Q: What does DFT (PBEsol) give for orthorhombic I3K2Na in Immm, #71?
A: The volume is 40 Å³/atom.

Task: estimate the HSEsol result for tetragonal AlMo in P4/mmm, #123.
Answer: density of states within about 0.2 eV of the Fermi level 0.485 states/eV per atom and mean Fermi velocity 8.353 10⁵ m/s